Computed values

formula & space group & case & functional & density of states within about 0.4 eV of the Fermi level [states/eV per atom] \\
\hline
BiGaGe$_{3}$Te$_{6}$ & Cm, no. 8 & V$_{\mathrm{Ge}}^{0}$ (site 1 of 3), 33-atom cell & HSE06 hybrid DFT & 0.333 \\